First-principles data

compound, space group, system, functional, surface energy [J/m2]
cubic Ga₂Ni₆Sm₃(100) surface, "Im3̄m, #229", without spin polarization, r2SCAN, 1.49